With DFT (PBEsol), we obtain for the (112̄0) ordered AgBr₀.₅I₀.₅ surface (R3m, rhombohedral) (film thickness 4.5 Å) an E_vac − E_VBM of 5.49 eV. Calculations on Si substituting for Sn in kesterite Cu2ZnSnSe4 (I-4) (1 in 4) with DFT (PBEsol) yield a unit cell dimension a of 5.634 Å, a cell length c of 11.21 Å, a mean distance between the dopant and its 4 nearest neighbours of 2.342 Å and a relative variation of the volume per atom of -2.177 %. With DFT (LDA), we obtain for zinc-blende BP a computed Eg of 1.16 eV. Experiment gives it a band gap of 2.1 eV (zincblende, 300 K). With revTPSS, we obtain for a sheet of tetragonal BiOCl (P4/nmm) (2 layers) an EA of 4.80 eV.